First-principles data

an individual Ir adatom at the Re(0001) B-step with triangular microfacets was studied in transition-state theory on r²SCAN+rVV10 (remark: this method missed its lab check on barriers), where its rate constant k(25 °C) per path for descent of the step by hopping equals 7500 s⁻¹, its rate constant k(100 °C) per path for descent of the step by hopping equals 390000 s⁻¹, its rate constant k(250 °C) per path for descent of the step by hopping equals 3.6e+07 s⁻¹ and its rate constant k(400 °C) per path for descent of the step by hopping equals 4.3e+08 s⁻¹. a single Hf adatom at a type-A step edge (square microfacet) of Pt(111) was studied in transition-state theory on RPBE with PBEsol's prefactor (remark: the same calculation in r2SCAN+rVV10 missed its lab check on barriers; the adatom is metastable, as it's lower once it enters or rearranges the surface), where its rate constant k(25 °C) per path for descent of the step by hopping equals 8.1e-06 s⁻¹, its rate constant k(100 °C) per path for descent of the step by hopping equals 0.025 s⁻¹, its rate constant k(250 °C) per path for descent of the step by hopping equals 250 s⁻¹ and its rate constant k(400 °C) per path for descent of the step by hopping equals 40000 s⁻¹. Within transition-state theory on r²SCAN+rVV10 with PBEsol's prefactor, an individual Zr adatom at the Hf(0001) B-step with triangular microfacets (remark: this method missed its lab check on barriers; the slab's magnetism may be an artefact) is found to have a rate constant k(25 °C) per path for descent of the step by hopping of 1.2e-12 s⁻¹, a rate constant k(100 °C) per path for descent of the step by hopping of 7.8e-08 s⁻¹, a rate constant k(250 °C) per path for descent of the step by hopping of 0.024 s⁻¹ and a rate constant k(400 °C) per path for descent of the step by hopping of 26 s⁻¹. Within transition-state theory on RPBE with r²SCAN+rVV10's prefactor, an individual Mg adatom at the Au(111) B-step with triangular microfacets (remark: the same calculation in r2SCAN+rVV10 missed its lab check on barriers) is found to have a rate constant k(25 °C) per path for descent of the step by hopping of 1.5e+08 s⁻¹, a rate constant k(100 °C) per path for descent of the step by hopping of 1.1e+09 s⁻¹, a rate constant k(250 °C) per path for descent of the step by hopping of 1.1e+10 s⁻¹ and a rate constant k(400 °C) per path for descent of the step by hopping of 4e+10 s⁻¹. an individual Hf adatom at the Pd(111) B-step with triangular microfacets was studied in transition-state theory on PBEsol (remark: the same calculation in r2SCAN+rVV10 missed its lab check on barriers; the adatom is metastable, as it's lower once it enters or rearranges the surface; the program warned about an electronic state), where its rate constant k(25 °C) per path for descent of the step by hopping equals 1.7e-10 s⁻¹, its rate constant k(100 °C) per path for descent of the step by hopping equals 4.1e-06 s⁻¹, its rate constant k(250 °C) per path for descent of the step by hopping equals 0.41 s⁻¹ and its rate constant k(400 °C) per path for descent of the step by hopping equals 240 s⁻¹. an individual Pd adatom at the Ru(0001) B-step with triangular microfacets was studied in transition-state theory on PBEsol (remark: the same calculation in r2SCAN+rVV10 missed its lab check on barriers), where its rate constant k(25 °C) per path for descent of the step by hopping equals 180 s⁻¹, its rate constant k(100 °C) per path for descent of the step by hopping equals 17000 s⁻¹, its rate constant k(250 °C) per path for descent of the step by hopping equals 3.2e+06 s⁻¹ and its rate constant k(400 °C) per path for descent of the step by hopping equals 5.8e+07 s⁻¹.